Calculated properties

monoclinic indium monoselenide, sheet, 3 monolayers by LDA => ionization energy 5.7 eV
trigonal LuYO3 (P3m1), (11-20) face, 7.2 Å thick film by BLYP => ionization energy 4.0 eV
trigonal Al2NP (P3m1), (11-20) face, 5.2 Å thick film by r²SCAN+D4 => ionization energy 5.6 eV
tetragonal Li2ClBr (P4/mmm), (110) face, 5.3 Å thick film by PBE+D3(BJ) => ionization energy 7.0 eV
trigonal CaBe2CS (P3m1), (11-20) face, 3.4 Å thick film by WC => ionization energy 2.8 eV
Sb4Se3Te3, substitutional S impurity at the Te site (S(Te)) (site 3 of 3) in a sheet, 1 out of 6 by r2SCAN (remark: doubtful) => ionization energy 5.3 eV
stishovite (silica), (110) face, 8.9 Å thick film by PBE+D3 => ionization energy 7.6 eV [lab value: SiO2 (amorphous): ionisation energy 9.4 eV]
MgGeN2 (R3m), (11-20) surface, 9.6 Å film by PBEsol => ionization energy 4.9 eV